DFT results

1. SrCu2In5 (C2/m), (001) surface plane, 12.1 Å thick: HSE theoretical band gap 0.00 eV
2. Ta2MoCo9 (P4/mmm), iron incorporated on the cobalt sublattice (site 3 of 4), 1 out of 36: GGA-PBEsol density of states within about 0.4 eV of the Fermi level 0.990 states/eV per atom